{"formula": "Zr7C2N5", "sg": "C2/m", "case": "neutral Zr vacancy (site 4 of 4), 42-atom cell, from the pure elements", "xc": "r2SCAN+SOC", "remark": "doubtful: it includes the strain energy of another functional's geometry", "formation energy E_f [eV]": 7.70}
{"formula": "SrYCuS3", "sg": "P21/m", "xc": "r²SCAN", "E_f [eV atom⁻¹]": -1.96}
{"formula": "S2 Sb2 Te1", "sg": "R-3m, no. 166", "xc": "HSE06+D3", "theoretical minimum direct band gap [eV]": 1.363}
{"formula": "Sr2CuGe2", "sg": "C2/m", "case": "(001) surface, 9.9 Å film", "xc": "HSE06", "theoretical bandgap [eV]": 0.00}
{"formula": "InGa3Al4As8", "sg": "C2", "case": "neutral Al-on-Ga antisite (site 1 of 2), 32-atom cell, from the pure elements", "xc": "LDA", "remark": "doubtful: it includes the strain energy of another functional's geometry", "formation energy E_f [eV]": -0.33}
{"formula": "TeSe", "sg": "P212121", "case": "(001) surface, 11.2 Å film", "xc": "GGA-PBEsol", "theoretical bandgap [eV]": 0.64, "measured": "bulk Se0.5Te0.5 (alloy, P3121): optical gap = 0.75 eV (approximate, nominal composition, optical absorption)"}
{"formula": "Cu1 In1 Pt6", "sg": "P4/mmm, no. 123", "case": "neutral missing Pt atom (VPt) (next to 4 Cu and 8 Pt), 32-atom supercell, elemental reference states", "xc": "optB88-vdW", "remark": "doubtful: it includes the strain energy of another functional's geometry", "formation energy E_f [eV]": 1.24}
{"formula": "Co2 Y1 Zr1 (110)", "sg": "P4/mmm, no. 123", "case": "4.5 Å thick film", "xc": "HSE12s", "spin polarization near the Fermi level [%]": -50.20, "max. atomic spin moment ms [Bohr magnetons]": 1.800}